Computed values

According to r²SCAN+rVV10, InZnSbF6 (space group P3) has an elastic modulus c11 of 59.7 GPa, an elastic modulus c12 of 47.4 GPa, an elastic modulus c13 of 12.7 GPa, an elastic modulus c33 of 9.9 GPa, an elastic modulus c44 of 14.8 GPa and an elastic modulus c14 of -2.7 GPa.
At the DFT-r2SCAN level, ZrCu4Se4 (space group I-42m) shows an elastic modulus c11 of 104 GPa, an elastic modulus c12 of 43.0 GPa, an elastic modulus c13 of 51.4 GPa, an elastic modulus c33 of 101 GPa, an elastic modulus c44 of 32.0 GPa and an elastic modulus c66 of 40.2 GPa.
At the DFT-r2SCAN level, Au2Yb (space group I4/mmm) shows an elastic modulus c11 of 108 GPa, an elastic modulus c12 of 71.1 GPa, an elastic modulus c13 of 68.5 GPa, an elastic modulus c33 of 166 GPa, an elastic modulus c44 of 25.7 GPa and an elastic modulus c66 of 58.3 GPa.
At the DFT-r2SCAN level, Ni2ZrYP2 (space group P63/mmc) shows an elastic modulus c11 of 296 GPa, an elastic modulus c12 of 123 GPa, an elastic modulus c13 of 91.1 GPa, an elastic modulus c33 of 220 GPa and an elastic modulus c44 of 90.5 GPa.
At the DFT-r2SCAN level, Ga2Ag4Ca3 (space group C2/m) shows an elastic modulus c46 of -2.3 GPa.
At the r²SCAN+rVV10 level, Au4BaAs2 (space group C2/m) (remark: elastically unstable) shows an elastic modulus c46 of 3.0 GPa.
At the r²SCAN+rVV10 level, CrMnTe3 (space group R-3) shows an elastic modulus c11 of 91.9 GPa, an elastic modulus c12 of 38.1 GPa, an elastic modulus c13 of 45.0 GPa, an elastic modulus c33 of 72.6 GPa, an elastic modulus c44 of 26.6 GPa and an elastic modulus c14 of -2.5 GPa.
At the DFT-r2SCAN level, PtPdGe2 (space group P21/m) shows an elastic modulus c11 of 215 GPa, an elastic modulus c12 of 122 GPa, an elastic modulus c13 of 107 GPa, an elastic modulus c22 of 194 GPa, an elastic modulus c23 of 117 GPa and an elastic modulus c33 of 208 GPa.
At the r²SCAN+rVV10 level, HoSI (space group Pmmn) shows an elastic modulus c44 of 9.6 GPa, an elastic modulus c55 of 12.9 GPa and an elastic modulus c66 of 22.8 GPa.
At the DFT-r2SCAN level, V2RhPt3 (space group Pmm2) shows an elastic modulus c11 of 479 GPa, an elastic modulus c12 of 182 GPa, an elastic modulus c13 of 113 GPa, an elastic modulus c22 of 355 GPa, an elastic modulus c23 of 232 GPa and an elastic modulus c33 of 376 GPa.
According to DFT-r2SCAN, double perovskite Ba2YSbO6 (space group Fm-3m) has an elastic modulus c11 of 281 GPa, an elastic modulus c12 of 74.9 GPa and an elastic modulus c44 of 76.6 GPa.
According to DFT-r2SCAN, CuRuCaGe2 (space group I-4m2) has an elastic modulus c11 of 156 GPa, an elastic modulus c12 of 57.1 GPa, an elastic modulus c13 of 79.2 GPa, an elastic modulus c33 of 143 GPa, an elastic modulus c44 of 58.2 GPa and an elastic modulus c66 of 44.5 GPa.